Calculated properties

crystal	symmetry	functional	formation energy [eV per atom]
C$_9$H$_7$N$_7$	Pc	r²SCAN+rVV10	0.10
Ag$_8$Al$_2$Sn	C2/m	DFT (r2SCAN)	-0.01
Ca$_6$PtZn$_5$	Cmmm	DFT (r2SCAN)	-0.34
TiPtAl	P$\bar{6}$2m	DFT (r2SCAN)	-0.97